Calculated properties

Th3P4-type Np₃As₄, titanium substituting for neptunium, Ti doping level: 8.33%
functional: r²SCAN+SOC
DOS within ~0.4 eV of E_F: 0.755 states/eV per atom
total spin magnetic moment of the cell: 32.06 Bohr magnetons
maximum local spin moment: 3.151 Bohr magnetons
highest atom-resolved orbital moment m_L in absolute value: 1.688 Bohr magnetons

Au₄SnGeSb₂ [Imma]
functional: DFT (LDA)
DOS within ~0.4 eV of E_F: 0.421 states/eV per atom

TaMo₄Si₃ [C2/c]
functional: r²SCAN+SOC
DOS within ~0.4 eV of E_F: 0.596 states/eV per atom

Ge₆C [R3m], neutral vacancy on the carbon sublattice (site 1 of 2), simulation box of 42 atoms
functional: DFT-HSE06
DOS within ~0.4 eV of E_F: 0.113 states/eV per atom

Pt₃Al [Pm3̄m]
functional: DFT-HSE06
DOS within ~0.4 eV of E_F: 0.486 states/eV per atom

Pd₆InSb [P4/mmm], neutral vacancy on the antimony sublattice, simulation box of 32 atoms
functional: DFT-HSE06
DOS within ~0.4 eV of E_F: 0.473 states/eV per atom

Cu₂RhSe₄ [P2/m], neutral vacancy on the selenium sublattice (next to 2 Cu and 2 Rh), simulation box of 28 atoms
functional: HISS
DOS within ~0.4 eV of E_F: 0.304 states/eV per atom

BaAl₂Sn₂ [P4/nmm]
functional: N12
DOS within ~0.4 eV of E_F: 0.401 states/eV per atom

Zr4Co7Ge6 [Im-3m], neutral Co vacancy (4-fold site), 34-atom cell
functional: DFT-PBEsol
DOS within ~0.4 eV of E_F: 0.583 states/eV per atom

TiMo3S6Se2 [Pm], neutral Mo vacancy (site 3 of 3), 24-atom cell
functional: HSE06+D3(BJ)
remark: doubtful: the cell, or its vacuum, may be too small for this result
DOS within ~0.4 eV of E_F: 0.293 states/eV per atom

TaW₄Mo [P3̄m1], neutral tungsten-on-tantalum antisite defect, simulation box of 36 atoms
functional: DFT-HSE06
DOS within ~0.4 eV of E_F: 0.330 states/eV per atom

NiCuS4 [C2/c]
functional: rVV10
DOS within ~0.4 eV of E_F: 0.546 states/eV per atom
G_H: 21.80 GPa
E_Hill: 55.06 GPa
ν_VRH: 0.263

Zr₂V₃Cr [R3̄m]
functional: HSEsol
DOS within ~0.4 eV of E_F: 0.768 states/eV per atom

Co2ZrSi2 [I4/mmm], Cd substituting for Co, 10% Cd
functional: DFT-HSE06
DOS within ~0.4 eV of E_F: 0.349 states/eV per atom

LaYSbO₂ [I4mm], neutral boron at an interstitial site, simulation box of 25 atoms
functional: DFT-HSE06
DOS within ~0.4 eV of E_F: 0.024 states/eV per atom

Sn₃Te [P4/mmm], sulfur substituting for tellurium, site fraction 1/8
functional: DFT-HSE06
DOS within ~0.4 eV of E_F: 0.357 states/eV per atom

LaNiGe [P4/nmm]
functional: DFT-r2SCAN
DOS within ~0.4 eV of E_F: 0.763 states/eV per atom

Y₃Pt₂Ni [P2₁/m], calcium substituting for yttrium (next to 1 Ni and 6 Pt), site fraction 1/12
functional: DFT (LDA)
DOS within ~0.4 eV of E_F: 0.638 states/eV per atom

Ca2Cu2PAs [P-6m2], neutral P vacancy, 24-atom cell
functional: rev-vdW-DF2
remark: doubtful
DOS within ~0.4 eV of E_F: 0.243 states/eV per atom

WMo₂VS₈ [P3m1], antimony substituting for sulfur (site 4 of 8), site fraction 1/24
functional: TM
DOS within ~0.4 eV of E_F: 0.212 states/eV per atom
degree of spin polarisation around E_F: 7.07 %
total spin magnetic moment of the cell: 1.854 Bohr magnetons
maximum local spin moment: 0.513 Bohr magnetons

SrLa₂Ag₂Al₇ [C2/m], neutral lanthanum-on-silver antisite defect, simulation box of 36 atoms
functional: DFT-HSE06
DOS within ~0.4 eV of E_F: 0.356 states/eV per atom

SrAu2Sn2 [P-1]
functional: WC
DOS within ~0.4 eV of E_F: 0.391 states/eV per atom

AuInSn [P42/mmc]
functional: DFT-PBEsol
DOS within ~0.4 eV of E_F: 0.362 states/eV per atom

ZnWN₂ [P6₃mc]
functional: DFT-HSE06
DOS within ~0.4 eV of E_F: 0.015 states/eV per atom